Calculated properties

Crystal	Space group	Method	Electronic DOS in a window of about ±0.2 eV centered on the Fermi energy [states/eV per atom]	Hill-averaged shear modulus G_H [GPa]	Young's modulus E in the Hill approximation [GPa]	c11 [GPa]	c12 [GPa]	c13 [GPa]
Pd₂Si₃	P6₃/mmc, hexagonal	AM05	0.274	30.13	84.92	183.8	156.3	112.7